First-principles data

(10-11) HfZr2 surface (P6/mmm, #191), 10.0 Å film
functional: HSE06
theoretical band gap: 0.00 eV
experiment: bulk HfZr2 (phase not stated): band gap 0 eV (a metal, no gap)